Calculated properties

vacuum-separated ZrO2 (001) slab containing 6 cation layers and constructed from the monoclinic structure (space group P21/c), with 3 H2O taken up on each face per 27 Å² cell / HSE06 on r2SCAN+rVV10 geometries (remark: this method missed its lab check; some molecules are loosely bound and turn easily; sensitive to the arrangement of H; the k-mesh can miss a band edge) / ionisation energy from the bulk band edge (face with the higher vacuum level) 7.83 eV / ionization energy from the bulk VBM at the surface with the lower vacuum level 6.83 eV
a free-standing (111) film of 2 cation layers cut from cubic (Fm-3m) HfO2, bare / r2SCAN+rVV10 (remark: not checked against measurements; the k-mesh can miss a band edge) / two-surface average ionization energy (IE) 7.26 eV / electron affinity averaged over both surfaces 2.21 eV / theoretical bandgap (counting any surface states) 5.05 eV
unsupported 5-cation-layer (001) slab cleaved from ferroelectric o-Hf0.5Zr0.5O2 (Pca21), polar axis c, Hf and Zr in alternate planes, bare, faces named by its polarization as cut / HSE06 on r2SCAN+rVV10 geometries (remark: not checked against measurements; the film left that phase as it relaxed, and what it became depends on the search; the k-mesh can miss a band edge) / ionization energy (IE) of the surface toward which the polarization points 8.09 eV / IP on the negative side of the polarization 8.05 eV / P+ surface electron affinity 2.90 eV / Eea (negatively polarised face) 2.86 eV / theoretical bandgap (counting any surface states) 5.18 eV